HSE06 run on Pt-Ni-Cu-Al compound Pt₃NiCuAl₃ (R3), neutral Pt antisite on the Ni site (PtNi), 32-atom supercell finished: density of states within about 0.4 eV of the Fermi level = 0.332 states/eV per atom